First-principles data

* elementary step NH3* → NH2* + H* on Br-covered Mo(110) with 6.2 preadsorbed Br atoms per nm², simulation cell of 1.12 nm² in the surface plane: harmonic transition-state theory on optB88-vdW//rev-vdW-DF2 (remark: the same calculation in rev-vdW-DF2 missed its lab check on clean surfaces' barriers; any barrier to entering the layer is left out) log10 of the reactive uptake coefficient at 300 °C, excluding site blocking by the layer -1.9